| crystal | symmetry | case | functional | remark | result |
|---|---|---|---|---|---|
| MgIn2Se4 | P-42m | Sb substituting for Se, 1 in 16 | DFT-LDA | - | net μ_spin per cell 1 μB; maximum spin magnetic moment on a single atom 0.264 μB |
| AlBiTaNbO8 | P2 | - | TASK | - | reciprocal of the direction-averaged inverse hole effective mass 1.025 m₀; median energy of optical excitations 8.143 eV |
| RbTlS | P3m1, No. 156 | Te on the S site, 1 out of 9 | MS-B86bl | doubtful: it includes the strain energy of another functional's geometry | ΔE_sub -0.06 eV |
| Au3In4Bi3 | P3m1, No. 156 | - | GGA-PBEsol | - | E_f -0.04 eV/atom |
| MgCr5Se8 | I-4m2, No. 119 | Cl on the Se site (next to 4 Cr), 1 out of 16 | GGA-PBEsol | - | electronic density of states near the Fermi level (within about 0.4 eV) 0.286 states/eV per atom; spin polarisation in the vicinity of the Fermi level 96.92 %; net μ_spin per cell 33 μB; maximum spin magnetic moment on a single atom 3.697 μB |
| U2N3 | P-3m1 | (0001) surface, 11.3 Å film | DFT-LDA | - | electronic density of states near the Fermi level (within about 0.2 eV) 1.315 states/eV per atom; spin polarisation in the vicinity of the Fermi level 63.13 %; maximum spin magnetic moment on a single atom 1.108 μB |
| Ba3Pd2Cu2 | C2/m | (010) surface, 6.6 Å film | HISS | - | electronic density of states near the Fermi level (within about 0.2 eV) 0.550 states/eV per atom |
| NbNi4 | Imma, No. 74 | (001) facet, slab thickness = 6.1 Å | HSE | - | calculated band-gap energy 0.00 eV |
| HfSnPtSe6 | - | vanadium on the Sn site in a sheet, 1 out of 4 | HISS | doubtful: the cell isn't fully relaxed | valence band maximum below the vacuum level 6.44 eV |
| GaAl4N2P3 | I-4m2, No. 119 | (100) facet, slab thickness = 5.4 Å | mBEEF | - | E_vac − E_CBM 4.78 eV |
| Nb2Pd | P4/nmm, No. 129 | Ag on the Pd site, 1 out of 8 | AM05 | - | electronic density of states near the Fermi level (within about 0.4 eV) 0.847 states/eV per atom |
| NaCaCrH6 | F-43m, No. 216 | neutral vacant Cr site, pure-element reservoirs, 36-atom supercell | GGA-PBEsol | - | E_f 1.66 eV |
| CeNi2Ge2 | I4/mmm | - | PBEsol+SOC | - | electronic density of states near the Fermi level (within about 0.4 eV) 1.894 states/eV per atom; maximum spin magnetic moment on a single atom 0.129 μB; maximum on-site orbital magnetic moment (absolute value) 0.130 μB |
| Nb8W2Mo | C2/m, No. 12 | (100) facet, slab thickness = 11.5 Å | GGA-PBEsol | - | electronic density of states near the Fermi level (within about 0.2 eV) 1.015 states/eV per atom |
| InAl3As4 | P3m1 | neutral Al-on-In antisite, 32-atom cell, from the pure elements | r2SCAN-L | - | E_f -0.71 eV |
| NiAu2Sn4 | C2/m, No. 12 | - | r²SCAN | - | separation of the closest pair of atoms 2.617 Å |
| InGaAlN3 | P63mc | - | HSE12 | - | calculated maximum bandgap in the neighbourhood of the Fermi energy 2.497 eV; calculated ε(lowest unoccupied) − ε(highest occupied) 2.497 eV |
| Hf4SSe6Te | Cm | sheet, 2 layers | rVV10 | - | valence band maximum below the vacuum level 5.31 eV |
| Ba8ZnGa2 | C2/m, No. 12 | (010) facet, slab thickness = 8.6 Å | HSE | - | calculated band-gap energy 0.00 eV |
| Ba2ScPd4Sn3 | P-4m2, No. 115 | neutral Pd-on-Sn antisite (5-fold site), 30-atom supercell | optB88-vdW | - | electronic density of states near the Fermi level (within about 0.4 eV) 0.674 states/eV per atom |
| Ti2VGe2 | P4/mbm | (101) surface, 7.7 Å film | GGA-PBEsol | - | surface formation energy 2.30 J/m2 |
| MgCoO3 | R-3 | (0001) surface, 9.0 Å film | HSE | doubtful: it includes the strain energy of another functional's geometry | surface formation energy 0.77 J/m2 |
| MgCdZn4O6 | P3, No. 143 | Ga on the Zn site (site 1 of 2), 1 out of 12 | mTASK | - | calculated maximum bandgap in the neighbourhood of the Fermi energy 2.166 eV; calculated ε(lowest unoccupied) − ε(highest occupied) 0.000 eV |
| MgB2C2 | Pnnm, No. 58 | (001) facet, slab thickness = 9.7 Å | PBEsol+D3(BJ) | - | valence band maximum below the vacuum level 5.10 eV |
| Mg3RhCu2 | P-3m1, No. 164 | (10-10) facet, slab thickness = 11.4 Å | r2SCAN+D3(BJ)-ATM | - | WF 3.69 eV |
| Cu3N | Pm-3m, No. 221 | Mo on the Cu site, 1 out of 24 | SOGGA | doubtful: the moment doesn't fit the electron count, so bands are partly filled on this k-mesh | net μ_spin per cell 1.432 μB; maximum spin magnetic moment on a single atom 0.905 μB |
| CdO | R3m, No. 160 | Cu on the Cd site (site 2 of 3), 1 out of 21 | GGA-PBEsol | - | net μ_spin per cell 1.074 μB; maximum spin magnetic moment on a single atom 0.597 μB |
| YLu2TaO7 | Cmcm, No. 63 | neutral vacant Y site, 44-atom supercell | DD-RSH-CAM | - | calculated maximum bandgap in the neighbourhood of the Fermi energy 2.837 eV; calculated ε(lowest unoccupied) − ε(highest occupied) 0.000 eV; net μ_spin per cell 3 μB; maximum spin magnetic moment on a single atom 0.859 μB |
| W2Pt3Pd | Pmm2, No. 25 | (110) facet, slab thickness = 4.5 Å | r²SCAN | - | WF 5.11 eV |
| L12 Ni3Fe | - | (311) facet, slab thickness = 4.2 Å | GGA-PBEsol | - | net magnetization 1.26 μ_B/atom |
| BaCuBi | P-6m2 | (11-20) surface, 9.3 Å film | r²SCAN | - | valence band maximum below the vacuum level 3.23 eV |
| SrFeRhAs2 | I-4m2, No. 119 | neutral Rh-on-Fe antisite, pure-element reservoirs, 25-atom supercell | GGA-PBEsol | - | E_f -0.78 eV |